Calculated properties

| crystal | space group | case | theory | remark | result |
|---|---|---|---|---|---|
| C-doped tetragonal (P42/nmc) ZrO2 with C on 1.56% of anion sites and charge-compensating O vacancies on 1.56% of O sites | - | Zr32CO62 periodic cell, no epitaxial constraint, relaxed lattice | HSE06 on r2SCAN+rVV10 geometries | not checked against measurements | highest occupied energy level vs. that of the polar Pca2_1 polymorph, aligned on the anions 0.12 eV; conduction band minimum relative to that of the polar Pca21 phase (aligned at the anions) 0.32 eV |
| polar orthorhombic (Pca21) HfO2 with Al on 6.25% of the cation sites and Ta on 6.25% of the cation sites | - | (001) film at 0% biaxial strain, one quasi-random Hf28Al2Ta2O64 cell, uniform polarization reversal through the tetragonal structure | r2SCAN | not checked against measurements; the tetragonal structure is distorted | relative energy of the reversed state (initial state = 0, dopants not redistributed) 2.1 meV per formula unit; c-axis spontaneous polarization, half the polarization change on switching 46.0 μC/cm2 |
| rhombohedral AlLaO3 | - | interstitial Br diffusion, path: the lowest for long-range travel, charge -1 | r2SCAN | rough, as the host's stress is far from linear; a rival form or path lies close; an unconfirmed saddle; not checked against measurements | lowest eigenvalue of the saddle-point elastic dipole tensor relative to the orientation-averaged ground state (positive for lattice expansion) -2.2 eV; second-largest eigenvalue of the migration dipole tensor P_sad − ⟨Pgs⟩, ground state averaged over its orientations, positive sign for dilation 2.3 eV; max. principal value of the migration dipole tensor, transition state minus orientational average of the ground state (> 0 for expansion) 3.1 eV |
| gaseous B(CO) | - | name: carbonylboron | binary-encounter-Bethe (BEB) theory on G0W0 levels//ωB97X-D3(BJ) | not checked against measurements | total electron-impact ionization cross section at 10 eV 0.0145 Å²; total electron-impact ionization cross section at 12 eV 0.276 Å²; total electron-impact ionization cross section at 15 eV 0.748 Å²; total electron-impact ionization cross section at 20 eV 1.72 Å²; total electron-impact ionization cross section at 30 eV 3.28 Å²; total electron-impact ionization cross section at 50 eV 4.62 Å² |
| fluorinated monoclinic HfO2(-111), with 18.3 F per nm² | - | Cl atom (bonded to Zr; one of 3 alike) of intact adsorbed ZrCl4, coverage 0.76 per nm² | r2SCAN ΔSCF on r2SCAN+rVV10 geometries | its lab check passed, but had no case like this; the surface is metastable, as it has a lower form; partly dissociated, with a bond stretched by over 18% | EB(Cl 2p3/2) (adsorbate-free surface E_vac = 0, calibrated to one experimental line) 204.65 eV |
| substitutional N on an O site near the amorphous HfO2/amorphous In2O3 interface | - | a-In2O3 side of interface 1, d = 0.6 Å | HISS | one site in one model; the glass itself may hold the carrier; includes a wider rearrangement of the stack; the same calculation in HSE06 missed its lab check | defect level (+2/-1) above EV of a-In2O3 2.80 eV |
| AlTi2N | No. 194 | Y(Ti) | PBEsol on r2SCAN geometries | not checked against measurements | Y impurity formation energy, referenced to bulk Y and bulk Ti 1.69 eV |
| N on O's site near the interface of amorphous Al2O3 on amorphous InGa3Zn2O8 | - | 1.2 Å into the amorphous Al2O3 from interface 1, at a site bonded to 2 Al + 1 Ga | TASK | one site in one model; shallow levels aren't counted; includes a wider rearrangement of the stack; a charge that is stable in HSE06 wasn't tried in r2SCAN | most stable defect charge state with the Fermi energy at the amorphous InGa3Zn2O8 valence-band edge 4 e; q at EF = E_CBM of amorphous InGa3Zn2O8 -1 e |
| 2×1-reconstructed (100) face of germanium with each row consisting of identically oriented OH–Ge–Ge–H dimers | - | band of the antisymmetric Si-C stretch of CH3 bonded to Si (mixed with the rock of CH3 bonded to Si; one mode per cell) at the reacting site after the step O-H* + SiMe3(NMe2) → O-SiMe3* + HNMe2, supercell cross-section 1.3 nm² | r2SCAN+rVV10 | the product may have lower forms | mean length of the bonds involved in the stretch 1.862 Å; longitudinal Cartesian force constant between the bonded atoms 15.0 eV/Å²; relative contribution of the named vibration to the band 50 % |
| Ir(111) with fcc-site O at one-quarter-monolayer coverage in a (2×2) arrangement | - | band of the bend of CH bonded to two C and Ru (mixed with the twist of CH2 bonded to two C; C-C stretch of CH bonded to two C and Ru; the 3rd highest in wavenumber of 6 such; 5 modes per cell) at the reacting site after the step Ru(EtCp)2 → C14H17Ru* + H* (Ru(EtCp)2 dissociates at a C-H bond of an ethyl's CH3), supercell cross-section 1.0 nm² | PBEsol | such values missed their lab check in r2SCAN+rVV10; the product may have lower forms | ω_harm (intensity-weighted mean) 1201 1/cm |
| bare GaN(10-10) | - | C atom (bonded to H and 2 C, and to Ga of the surface) of intact adsorbed hexafluoroacetylacetone (enol), coverage 1.01 per nm² | PBEsol ΔSCF on r2SCAN+rVV10 geometries | its lab check passed, but had no case like this; at best metastable, as a reacted form is lower | EB(C 1s) (adsorbate-free surface E_vac = 0, calibrated to one experimental line) 289.73 eV |
| AlTi | No. 123 | CuAu-type (L1_0) structure, tension along [001] under constant 2 GPa triaxial (hydrostatic) tension, other stress components relaxed, stress and strain taken from the hydrostatic reference | PBEsol | - | σ_true at 1% tensile strain 1.14 GPa; σ_true at 2.5% tensile strain 2.86 GPa |
| bare Pd(111) with adsorbed AlMe2(OiPr) | - | non-dissociative adsorption, θ = 0.95 nm⁻² | r2SCAN+rVV10 | partly dissociated, with a bond stretched by over 18% | d_min(Al_ads-Pd_surf) 2.42 Å; d_min(O_ads-Pd_surf) 2.22 Å; d_min(C_ads-Pd_surf) 2.11 Å; largest Al-C bond length change upon adsorption 0.411 Å; largest Al-O bond length change upon adsorption 0.063 Å; largest C-H bond length change upon adsorption 0.014 Å |
| zinc-blende GaAs | F-43m | Ga on As's site next to a vacancy of As, net spin 1 μB at charge -2 and 0 μB at charge -3, in a metastable form at charge -2 | HISS | one charge is never the lowest (negative U); the same atoms are lower as another defect | generalised configuration coordinate offset ΔQ between the -2 and -3 charge states 2.82 amu^½ Å; largest atomic displacement between the -2 and -3 charge states 0.15 Å |
| aqueous reaction CH3C(O)OOH + H12OSi6 (SMILES O[SiH]1[SiH2][SiH2][SiH2][SiH2][SiH2]1) → CH3COOH + H12O2Si6 (SMILES O[SiH]1O[SiH2][SiH2][SiH2][SiH2][SiH2]1) | - | purely implicit solvation in pure water, undissociated molecules at 1 M | r2SCAN-D4/SMD//B3LYP-D4 | checked against only a few measurements | change in Gibbs energy on reaction at 25 °C -496.8 kJ mol⁻¹ |
| zincite (ZnO) | - | (Ag(Zn) + Ga(Zn)) complex, net charge 0 e | r2SCAN | - | q_Bader(O) for one atom 3.7 Å from the defect center -1.23 e; q_Bader(Zn) for one atom 4.2 Å from the defect center 1.27 e; average Bader charge of 5 Zn atoms 4.3 Å from the defect center 1.27 e; q_Bader(Zn) for one atom 4.8 Å from the defect center 1.27 e |
| amorphous In-Ga-Zn oxide (In:Ga:Zn = 2:1:3) | - | O atom (bonded to 1 In, 1 Ga and 2 Zn; 3.03 Å from the defect) at an O vacancy with one H 3.7 Å away (charge +1; as H on metal; the missing O was bonded to 3 In and 2 Zn; the metals nearest to the vacant site are Zn at 2.2 Å, In at 2.2 Å, In at 2.3 Å, In at 2.5 Å and Zn at 2.5 Å) | HSE06 on r2SCAN geometries | such values missed their lab check; a learned potential made the glass | ¹⁷O quadrupolar coupling constant C_Q 4.94 MHz |
| Mg-Hf co-doped h-BN-like AlN (16.7% Mg, 16.7% Hf of cation sites), constrained to be planar | - | in-plane lattice fixed to that of wurtzite (0001) at -1% biaxial strain, one Al32Mg8Hf8N48 special quasirandom structure | r2SCAN+rVV10 | - | cell volume divided by the number of cation sites 20.29 Å3; c-to-a ratio 1.425; mean biaxial stress (tension positive) -32.5 GPa |
| inward migration of atomic fluorine at the (110) surface of rhodium | - | F areal density 1.6 nm⁻², from the energetically preferred site in the top 2.15 Å to that 2.15–4.3 Å below the surface | BEEF-vdW + harmonic transition-state theory on rescaled rev-vdW-DF2 geometries and vibrations | not checked against measurements; a host atom moved far off its site | log₁₀ rate constant (s⁻¹) at 200 °C -1.2; log₁₀ rate constant (s⁻¹) at 300 °C 1.2; log₁₀ rate constant (s⁻¹) at 400 °C 2.8 |
| monoclinic ZrO2 | - | Rh(Zr), charge 0, spin 1/2, about C1 symmetry, nucleus: O with 1 Rh at 2.08 Å and 3 Zr at 2.18 to 2.30 Å, 2.08 Å from the atom with the most spin | r2SCAN on HSE06 geometries | - | ¹⁷O quadrupole coupling constant -3.61 MHz; atomic spin population (Voronoi partitioning) 0.038 electrons |
| α-cristobalite SiO2(101) surface with 4.9 single silanol groups per nm² | - | band of the antisymmetric Mo-Cl stretch of Cl bonded to Mo (one mode per cell) at the reacting site after the step O-H* + MoCl5 → O-MoCl4* + HCl, supercell cross-section 1.6 nm² | PBEsol | not checked against measurements; the product may have lower forms; less sure, as it couples to atoms that were held | integrated IR absorption intensity per cell, polarised along the surface normal 0.1 km/mol |
| Ga vacancy (V_Ga) near the heterojunction of pseudomorphic Al0.25Ga0.75N with GaN(0001) | - | 3.6 Å deep in GaN from interface 1, the Ga-polar (0001) face of GaN in contact with Al0.25Ga0.75N, 4-fold N coordinated | HSE06 | one site in one model; a broken-symmetry spin state | total spin magnetic moment (q = +1) 0.00 μ_B; shortest distance between N atoms on opposite sides of the vacancy, charge state +1 3.60 Å; maximum on-site spin moment from Hirshfeld partitioning, on N, charge state +1 0.76 μ_B |
| Ta diffusion along the Σ13 (31-40)[0001] symmetric tilt grain boundary in hcp Ru | - | - | RPBE | the same calculation in r2SCAN missed its lab check | energy barrier for migration along [0001] of the pair formed by Ta on a Ru site and a Ru vacancy 1.66 eV; energy barrier for migration along [5-720] of the pair formed by Ta on a Ru site and a Ru vacancy 1.96 eV |
| AlP (F-43m) with 6.25% of the P atoms replaced by Te (1.5×10²¹ cm⁻³) | - | neutral dopants on a regular lattice, r2SCAN cell of the dopant-free crystal, SOC off | r2SCAN | not checked against measurements | change in energy on doping of the lowest level arising from the conduction band edge splitting -0.377 eV; CB-edge spectral weight in the lowest split level 33 %; energy shift on doping of the second-lowest component of the split conduction band minimum 0.035 eV; unfolding weight of the second CBM sublevel in order of increasing energy 66 % |
| interstitial Sn atom in organosilicate glass (SiCOH) with one methyl per three Si atoms | - | average of the lowest-energy sites of the cells | HSE06 on r2SCAN geometries | not checked against measurements; the glass is a bond-switching model | (2+/1+) defect level above the top of the valence band 2.77 eV; (1+/0) defect level above the top of the valence band 3.65 eV |
| amorphous Ga2O3 | - | O atom (neighbours Ga at 1.76 Å (which has 4 O), Ga at 1.83 Å (5 O)), no defects, quench #5, broadening = 1 eV, energy calibrated to expt. ZnO peak | LAK with a full core hole on r2SCAN geometries | not checked against measurements; a learned potential made the glass | O K-edge absorption cross section at the 1st of 5 peaks 0.89 Mb; cross section at the 2nd of 5 maxima in the O K-edge NEXAFS 0.67 Mb; O K-edge NEXAFS cross section at the 3rd of 5 maxima 0.47 Mb; σ_peak (O K-edge, peak 4 of 5) 0.39 Mb; σ_peak (O K-edge, peak 5 of 5) 0.38 Mb |
| rutile SnO2 | No. 136 | (Al(Sn) + Ta(Sn)) complex, charge +1, spin 1/2, about Cs symmetry, nucleus: Sn with 6 O at 2.07 to 2.08 Å, 4.6 Å from the atom with the most spin | r2SCAN on HSE06 geometries | the isotropic part lacks core polarization | Fermi contact term of the ¹¹⁹Sn hyperfine interaction 27.5 MHz; axial component b of the tin-119 hyperfine tensor (A∥ = A_iso + 2b) 0.57 MHz |
| near-interface trivalent germanium (two Ge back bonds, one O back bond), HfO2 on Ge(001) | - | 0.4 Å into the Ge from interface 2, the lower (001) face of Ge against HfO2, total charge 0, reaction: Ge-H + H2O → Ge-OH + H2 | r2SCAN+rVV10 | one path at one site in one model; an end point may not be fully relaxed; may include a change elsewhere in the stack; the path dips below its start; not checked against measurements | ΔE_rxn -0.22 eV |
| zinc-blende AlP | - | Gd(Al) | HSE06 | - | q_min (lowest stable charge state) 0.00 e |
| a shorted capacitor of polar (Pca21) Hf0.5Zr0.5O2 (001) between W(110) electrodes | - | 8 cation planes thick, ordered alloy, bcc W strained to fit the film, abrupt single-domain model, polarization counted from cubic fluorite, with 1 O removed for each outermost cation at its top interface, at the bottom electrode | LDA on r2SCAN+rVV10 geometries | the same calculation in r2SCAN+rVV10 missed its lab check; includes any change in the interface's bonding | n-type SBH difference between polarization states (away from minus toward the electrode) -0.63 eV |
| F2 adsorbed on fluorinated bixbyite In2O3(111), with 3.4 bridging F per nm² | - | coverage 0.56 per nm², reacted: split into 2 × F (on In), 1 F-F bond opened | HSE06-D3//r2SCAN+rVV10 | not checked against measurements; other products may be lower | ΔE_ads, reactive, from the gas phase (exothermic < 0) -3.14 eV |
| SiCl2* dissociation to SiCl* + Cl* over Si-precovered, Si-terminated Mo3Si(110) (14.8 adatoms/nm²) | - | cell cross-section 1.35 nm^2 | rev-vdW-DF2 | not checked against measurements; an adsorbed state may be short-lived; the surface itself rearranges; the layer rearranges into a higher form than its reference, and a lower one may exist; the layer has a lower arrangement that the search missed | reaction energy with each species adsorbed separately 0.00 eV |